Cr3Pd [#223] was studied in PBEsol, where its K0 equals 260 GPa.
The (100) surface of K2NaSbO4 [#82] (12.2 Å thick layer) was studied in HISS+SOC, where its calculated lowest direct bandgap equals 5.174 eV.
Within r2SCAN, Er substituting for Pb in rock-salt PbTe [Fm-3m] (1 in 16) (remark: doubtful: the cell isn't fully relaxed) is found to have a net μ_spin per cell of 2.629 μ_B and a largest local spin magnetic moment μ_spin of 2.568 μ_B.
Within PBEsol, the Mn_{Hf} defect (site 3 of 3) in Hf5TiC6 [#164] (1-in-20 replacement) is found to have a N(E) within ~0.4 eV of EF of 0.168 states/eV per atom, a spin polarisation in the vicinity of the Fermi level of 2.30 %, a net μ_spin per cell of 2.699 μ_B and a largest local spin magnetic moment μ_spin of 2.431 μ_B.
Cu2PS4 [#121] was studied in r2SCAN, where its formation energy per atom equals -0.35 eV/atom.
Within PBEsol, the (001) surface of TlFeBr4 [Pnna] (10.1 Å film) (remark: not the ground state) is found to have a calculated electronic band gap of 0.83 eV.
Within r2SCAN, the neutral V_{Pd} defect (site 4 of 5) in Mg3Pd12Al [#123] (32 atoms per supercell) is found to have a N(E) within ~0.4 eV of EF of 0.743 states/eV per atom.
Within r2SCAN, the (110) surface of LuZn2 [#74] (7.3 Å thick layer) is found to have a workfunction of 3.49 eV.